Formula  Case  Functional  Remark  Result
β-Si₃N₄(101̄0) (4.5 NH₂/nm², 4.5 NH/nm²)  N atom (in C6H18HfN3; bonded to 2 C and Hf; one of 3 alike) of the adsorbed product of the step N-H* + Hf(NMe2)4 → N-Hf(NMe2)3* + HNMe2, adsorbed at an areal density of 0.76/nm²  PBEsol ΔSCF on r²SCAN+rVV10 geometries  its lab check passed, but had no case like this; the product may have lower forms  N 1s BE (vs. E_vac of the adsorbate-free surface, one-point calibration to experiment) 401.69 eV; N 1s binding energy shift relative to the substrate peak 0.22 eV
CH₃-terminated amorphous SiO₂ (4.1 Si-CH₃ nm⁻²)  N atom (in a molecule with no bond to the surface; bonded to H, N and C; donating an H bond to O) of intact adsorbed benzotriazole, adsorbed at an areal density of 0.69/nm²  r²SCAN ΔSCF on r²SCAN+rVV10 geometries  its lab check passed, but had no case like this; one small patch, and a learned potential made the glass  N 1s BE (vs. E_vac of the adsorbate-free surface, one-point calibration to experiment) 405.46 eV